Calculated properties

Formula; Symmetry; Functional; Mean distance from Mg to its 4 nearest neighbours [Å]
Mg4S2SeTe; Cm, monoclinic; r2SCAN; 2.573